{"compound": "Mn₂V₃O₈", "space_group": "C2/m, no. 12", "method": "r2SCAN+U", "shear modulus μ [GPa]": 48, "Young modulus [GPa]": 131}
{"compound": "Sc₄AsSe₄", "space_group": "I4/m, no. 87", "method": "r2SCAN meta-GGA", "shear modulus μ [GPa]": 46, "Young modulus [GPa]": 113}
{"compound": "CaPtAl₃", "space_group": "I4mm, no. 107", "method": "r2SCAN meta-GGA", "shear modulus μ [GPa]": 37, "Young modulus [GPa]": 97}
{"compound": "CaHf15Ge16", "space_group": "Cm", "method": "r2SCAN meta-GGA", "shear modulus μ [GPa]": 66, "Young modulus [GPa]": 169}
{"compound": "Hf4TaRu5", "space_group": "P4/mmm", "method": "r2SCAN meta-GGA", "shear modulus μ [GPa]": 99, "Young modulus [GPa]": 257}
{"compound": "Zn16Hf7WO32", "space_group": "C2/m", "method": "r2SCAN meta-GGA", "shear modulus μ [GPa]": 47, "Young modulus [GPa]": 124}
{"compound": "Cu₃NbTe₂S₂", "space_group": "Cmm2, no. 35", "method": "r2SCAN meta-GGA", "shear modulus μ [GPa]": 26, "Young modulus [GPa]": 64}
{"compound": "2H-YCuO₂", "space_group": "P6₃/mmc, no. 194", "method": "r2SCAN meta-GGA", "shear modulus μ [GPa]": 36, "Young modulus [GPa]": 100}